Computed values

We ran r²SCAN+rVV10//rev-vdW-DF2 on the reaction Ti(N(CH3)2)4* → Ti(CH3NCH2)(N(CH3)2)3* + H* on Si-terminated C54-TiSi2(111) precovered with 8.8 Si per nm² (simulation cell of 1.82 nm² in the surface plane) (remark: the same calculation in rev-vdW-DF2 missed its lab check on clean surfaces' barriers; the barrier may be far too high, as the path may not begin at the reactant's lowest pose; the search may have missed a lower arrangement of the layer; the clean surface was searched harder than the layer; it binds differently on the clean surface) and found that its change in transition-state energy from the clean surface, with both energies relative to the gas is 0.19 eV.
When the gas-phase reaction Sb(OEt)3 + NH3 → Sb(NH2)(OEt)2 + EtOH is calculated with transition-state theory on PBE0-D3(BJ) (remark: not checked against measurements; the barrier from the reactants' complex may be much higher), the log10 of the rate per molecule in s⁻¹ at a co-reactant partial pressure of 100 Pa and 200 °C is -5.7, the log10 of the rate per molecule in s⁻¹ at a co-reactant partial pressure of 100 Pa and 300 °C is -4.5 and the log10 of the rate per molecule in s⁻¹ at a co-reactant partial pressure of 100 Pa and 400 °C is -3.5.
We ran DFT-r2SCAN on Ta on Sn's site next to a vacancy of Sn in rutile SnO2 [P42/mnm] (charge -3) and found that its average net Bader charge of 2 oxygen atoms at a distance of 1.4 Å from the defect centre is -1.14 e, its O Bader charge averaged over 2 atoms of the type with the lower signed value among 2 types 2.6 Å from the defect center is -1.29 e, its q_Bader(O) at 2.6 Å from the defect centre (mean of 2 atoms, higher-valued of 2 distinct sets there) is -1.18 e, its O Bader charge averaged over 2 atoms of the type with the lower signed value among 2 types 3.5 Å from the defect center is -1.30 e, its q_Bader(O) at 3.5 Å from the defect centre (mean of 2 atoms, higher-valued of 2 distinct sets there) is -1.24 e and its Bader charge of one O atom 4.0 Å from the defect center is -1.29 e.
When an In atom (with a share of the trapped electrons; neighbours O at 2.13, 2.21, 2.29 and 2.36 Å; nearest metal Zn at 2.83 Å; 1.67 Å from the defect) at an O vacancy (charge 0; the missing O was bonded to 2 In and 1 Zn; nearest metals Zn at 1.7 Å, In at 1.7 Å, In at 2.1 Å, In at 3.2 Å and In at 3.4 Å) in amorphous In-Zn mixed oxide with a molar In-to-Zn ratio of 1:1 is calculated with DFT-r2SCAN (remark: such values missed their lab check, which had only other elements; a learned potential made the glass; the sign means little, as η is near 1), the QCC C_Q for In-115 is -171 MHz and the quadrupole asymmetry parameter η is 0.96.